Simulation summary

At the r²SCAN level, Sn on Ge's site in zinc-blende SiGe (F-43m) (an ordered alloy, charge 0) (remark: such values missed their lab check; metastable, as the same atoms form a lower defect; one k-point can split like atoms by about 0.3 eV; the frozen core may make Si's shifts 10 to 20% too large) shows an initial-state Si 2p binding-energy shift from the perfect crystal (mean over 4 atoms 2.5 Å from the defect's centre) of -0.16 eV and an initial-state Si 2p binding-energy shift from the perfect crystal (mean over 4 atoms 4.6 Å from the defect's centre) of 0.02 eV.

At the HISS level, a peroxide defect formed by hole self-trapping (charge state +2) in amorphous In-Ga-Zn-O (In:Ga:Zn = 2:1:1) (on atoms within a few Å of an O site at the top of the valence band, originally bonded to Zn at 1.90 Å, Ga at 1.97 Å, In at 2.05 Å, Fermi level at the conduction band minimum, against the perfect film) (remark: a learned potential made the glass; not checked against measurements, and a related check on crystals missed; one site in one model) shows a formation energy (charge +2) of 3.95 eV.

According to HSE06-D3(BJ)//r²SCAN+rVV10, the reaction Si2H6(g) → Si2H5* + H* (dissociative adsorption) at the two atoms of one dimer (bare Si and bare Si) on otherwise Br-covered Si(001) with a (2×1) reconstruction (in-plane supercell area 2.36 nm²) (remark: r2SCAN+rVV10 missed its lab check on barriers) has an activation barrier (from the adsorbed state) of 0.16 eV, a transition-state energy (relative to the separated reactants) of -0.63 eV, a reverse barrier of 1.96 eV and an overall barrier (largest rise from any state to a later one) of 0.16 eV.

According to r²SCAN, the 11 O atoms (those within 4 Å of the defect) at an O vacancy (charge +2; the missing O was bonded to 1 In, 1 Ga and 1 Zn; nearest metals In at 2.8 Å, Zn at 2.9 Å, Ga at 3.1 Å, In at 3.3 Å and Ga at 3.5 Å) in amorphous InGaZnO_x (In/Ga/Zn molar ratio 2/3/1) (remark: not checked against measurements; a learned potential made the glass; includes a lasting rearrangement of the glass; without the cell's charged background, about 0.2 eV higher per unit of positive charge) has a mean initial-state O 1s binding-energy shift (relative to the same atoms without the defect) of 0.21 eV.

According to r²SCAN, a W dopant on an Al site in sapphire (Al2O3) (lowest formation energy configuration for each q) (remark: not checked against measurements) has a transition level above valence band (+2/+1) of 2.48 eV, a pressure coefficient of the transition level's height above the valence band (+2/+1) of -5 meV/GPa and a pressure coefficient of the transition level's depth below the conduction band (+2/+1) of 54 meV/GPa.

At the CCSD(T)//ωB97X-D3(BJ) level, the gas-phase dissociative ionization e⁻ + AlMe(OiPr) → Al(OiPr)⁺ + CH3 + 2 e⁻ (remark: not checked against measurements) shows a thermochemical threshold energy at 0 K of 9.92 eV.

At the PBEsol ΔSCF on r²SCAN+rVV10 geometries level, a Cl atom (bonded to 2 Ru of the surface) of reacted MoO2Cl2 (split into ClMoO2 (on O and Ru) and Cl (on Ru)) on Ru(0001) surface with a 1/4 ML p(2×2) oxygen adlayer in hcp hollow sites (surface coverage 0.99 nm⁻²) (remark: not checked against measurements; other products may be lower) shows a core-level Cl 2p3/2 binding-energy shift (relative to Cl bonded to Mo in gaseous MoO2Cl2, after adding the adsorbate-free surface's work function) of -2.87 eV.

According to ωB97X-D3(BJ), gaseous MoClBr4⁺ (singlet, cation of: tetrabromochloromolybdenum) (remark: a ground state's spin is unsure) has a Mo-Cl distance of 2.219 Å, a shortest Mo-Br distance (center to ligand) of 2.277 Å, a longest Mo-Br distance (center to ligand) of 2.357 Å, a smallest Br-Mo-Br angle of 86 degrees, a largest Br-Mo-Br angle of 139 degrees and a smallest Br-Mo-Cl angle of 86 degrees.

At the transition-state theory on HSE06-D3(BJ)//r²SCAN+rVV10 level, tricarbonyl(cycloheptatriene)molybdenum adsorbed on a full inhibitor layer of (dimethylamino)trimethylsilane (bound by SiMe3(NMe2) + H* → SiC3H9* + C2H7N; 2.8 per nm²), less one molecule per cell, on amorphous SiO2 with 4.1 OH/nm² (1.45 nm² supercell, gas pressure 10 Pa) (remark: not checked against measurements; one patch of a glass that a learned potential made; the slab has a lower form; with estimated vibrations) shows a log10 of the equilibrium fractional coverage by the intact molecule, ignoring reactions (250 °C) of -6.9.

According to HSE06 ΔSCF on r²SCAN geometries, an O–Si defect pair (O_N–Si_N) in β-Si3N4 (charge -2, on the N site with 3 Si at 1.73 to 1.74 Å, atom: O with 2 Si at 1.63 to 1.64 Å, part of the defect) (remark: such values missed their lab check) has a core-level O 1s binding-energy shift (relative to O on N's site at charge +1) of -4.49 eV.

At the r²SCAN level, an O atom (bonded to 3 In and 1 Ga; 3.83 Å from the defect) at an O vacancy (charge +2; the missing O was bonded to 3 In and 1 Ga; nearest metals Ga at 2.2 Å, In at 2.2 Å, In at 2.3 Å, In at 2.6 Å and Ga at 3.4 Å) in amorphous InGaZnO4 (remark: not checked against measurements; a learned potential made the glass; without the cell's charged background, about 0.2 eV higher per unit of positive charge; with the core hole its sign may differ) shows an initial-state O 1s binding-energy shift (relative to its element's mean in the defect-free film) of 0.61 eV and an initial-state O 1s binding-energy shift (relative to the same atom without the defect) of 0.24 eV.

According to B2GP-PLYP-D3(BJ)//ωB97X-D3(BJ), the gas-phase dipolar dissociation e⁻ + IrF2(NH2) → IrF2⁻ + NH2⁺ + e⁻ (remark: not checked against measurements) has a thermochemical threshold energy at 0 K of 11.11 eV.

At the r²SCAN + T-matrix and Boltzmann transport level, the silicon monovacancy (V_Si) in 4H-SiC (4H phase, silicon k position, q = +2, orientation-averaged, no scattering by free electrons or holes) (remark: this method missed its lab check on dopants that give free carriers; the defect's scattering is probably a little low; the change in the bonds probably reaches beyond the atoms calculated; rough, as its electronic state depends on the k-points; a lower structure may have been missed; this charge state may not be the stable one; sensitive to a small gap between the defect's levels) shows a threshold defect concentration (lowering the lattice thermal conductivity at 300 K by 10%) of 2.7e+18 cm⁻³ and a threshold defect concentration (lowering the lattice thermal conductivity at 300 K by 50%) of 3.7e+19 cm⁻³.

At the CCSD(T)//ωB97X-D3(BJ) level, the gas-phase dissociative electron attachment e⁻ + BF3(NHMe2) → BF2(NHMe2) + F⁻ (remark: not checked against measurements) shows a thermochemical threshold energy at 0 K of 4.07 eV.

According to rev-vdW-DF2, MoO2(CH3)F/Mo(110) has a Mo-H bond length within the adsorbate of 2.08 Å, a Mo-F bond length within the adsorbate of 1.90 Å and a longest Mo-O bond length within the adsorbate of 2.14 Å.

At the r²SCAN molecular dynamics level, one impact of a neutral 56 eV Ar atom on graphite(0001) (incident along the normal, aimed at a point 0.1 Å from the middle of the widest gap between the top atoms, on a line that passes 1.32 Å from C at the top and 1.36 Å from C at the top, slab at 0 K, depths below the host's highest atom, negative above it) (remark: the total energy wasn't well conserved; one trajectory, not a mean) shows a gain in potential energy (at 37.3 fs) of 37.67 eV, a gain in potential energy (at 78.1 fs) of 32.91 eV, a gain in potential energy (at 105.5 fs) of 30.46 eV, a gain in potential energy (at 116.1 fs) of 22.96 eV, a gain in potential energy (at 127 fs) of 22.96 eV and a gain in potential energy (at 148.8 fs) of 17.14 eV.

At the ωB97M-V//r²SCAN+rVV10 level, B2H6 adsorbed on hydroxylated wurtzite ZnO(10-10), with 3.0 terminal OH, 3.0 bridging OH and 3.0 H2O per nm² (coverage 0.75 per nm², reacted: 1 of its B on 1 O, rearranged, and in the adsorbate 1 B-H bond opened, and in the surface 1 O-H bond opened and 1 O-H bond formed) (remark: not checked against measurements; other products may be lower) shows a reactive adsorption energy from the gas (negative if exothermic) of -0.82 eV.

At the HISS level, substitutional N at the O site in a-InGaZnO with In:Ga:Zn = 1:1:2 (O site with Zn–O = 1.97 Å and In–O = 2.12, 2.17, 2.30 Å before defect formation) (remark: a learned potential made the glass; not checked against measurements, and a related check on crystals missed; one site in one model) shows a reaction energy of filling the O vacancy (negative if favourable) (from ½N2, charge 0 when empty and -1 when filled, Fermi level at the conduction band minimum) of -0.47 eV and a reaction energy of filling the O vacancy (negative if favourable) (from ½N2, charge +2 when empty and -1 when filled, Fermi level at the conduction band minimum) of -0.89 eV.

At the ωB97M-V//ωB97X-D3(BJ) level, the gas-phase dissociation NbCl4(NCO)⁻ → NbCl4⁻ + NCO (remark: not checked against measurements; far from the other functionals) shows a dissociation energy at 0 K of 3.68 eV.

At the r²SCAN ΔSCF on r²SCAN+rVV10 geometries level, a C atom (in CH3; bonded to 3 H, and to Ir of the surface; one of 2 alike) of reacted InMe3 (split into CH3In (on Ir) and 2 × CH3 (on Ir)) on clean Ir(111) (surface coverage 0.98 nm⁻²) (remark: not checked against measurements; other products may be lower) shows a core-level C 1s binding-energy shift (relative to C bonded to 3 H and In in gaseous InMe3, after adding the adsorbate-free surface's work function) of -1.06 eV, an initial-state part of the C 1s shift (relative to C bonded to 3 H and In in gaseous InMe3, after adding the adsorbate-free surface's work function) of 1.52 eV and a final-state (screening) part of the C 1s shift (relative to C bonded to 3 H and In in gaseous InMe3, after adding the adsorbate-free surface's work function) of -2.58 eV.

At the CCSD(T)//PBE0-D3(BJ) level, the gas-phase reaction SeCl2 → SeCl + Cl shows a bond dissociation enthalpy at 298 K of 234.4 kJ/mol.

At the GGA-PBEsol level, Gd–Ga co-doped polar o-phase ZrO2 (Pca2_1) with Gd on 3.12% and Ga on 3.12% of cation sites, compensated by vacancies on 1.56% of O sites (mechanically free, single SQS configuration Zr30GdGaO63, uniform polarization flip, spacer layers turn polar and polar layers turn into spacers) (remark: not checked against measurements) shows a switching barrier of 28.5 meV per formula unit, an energy of the reversed state relative to the start, with the dopants left in place of 12.5 meV per formula unit and a spontaneous polarization (half the charge switched along c) of 48.2 μC/cm².

At the transition-state theory on rev-vdW-DF2//r²SCAN+rVV10 level, the reaction Ru(EtCp)(dmpd) → C14H19Ru* + H* (by C-H scission; Ru(EtCp)(dmpd) = (2,4-dimethylpentadienyl)(ethylcyclopentadienyl)ruthenium) on clean W(110) (1.13 nm² supercell, gas pressure 10 Pa) (remark: this method missed its lab check on sticking probabilities; crowded by its periodic images; from a constrained structure, not a true saddle; other bonds change too; the adsorbed molecule has a nearly broken bond; with estimated vibrations) shows a log10 of the net rate per site in s⁻¹, ignoring competing reactions (150 °C) of -10.1, a log10 of the net rate per site in s⁻¹, ignoring competing reactions (250 °C) of -5.4, a log10 of the net rate per site in s⁻¹, ignoring competing reactions (350 °C) of -2.2 and a log10 of the net rate per site in s⁻¹, ignoring competing reactions (450 °C) of 0.1.

At the ωB97M-V/SMD//B3LYP-D4 level, aqueous Ge-O scission with the HF/H3O⁺ pair as the etchant (Ge(OH)F2-OGe(OH)3 cluster for GeO2) (extra explicit H2O: 3, etchant: 1 mol/L, preassociated, mechanism: associative) (remark: this method missed its lab check; in ωB97M-V/SMD it lies below a neighboring minimum, so is no barrier from that side) shows a Gibbs energy of the first transition state relative to the separated reactants (Ge-F forms and H transfer, 25 °C) of 24.4 kJ/mol and a Gibbs energy of the third transition state relative to the separated reactants (H transfer, 25 °C) of -22.1 kJ/mol.